1. an O vacancy with added NH near the interface of amorphous HfO2 on amorphous In2O3, 1.3 Å into the amorphous In2O3 from interface 1: TASK (remark: one site in one model; shallow levels aren't counted; the passivant doesn't stay bonded at the defect; the defect moves or rebonds away from this site; includes a wider rearrangement of the stack; a more oxidized form may be more stable; its depth differs with its charge) stable charge with the Fermi level at the VBM of amorphous In2O3 6 e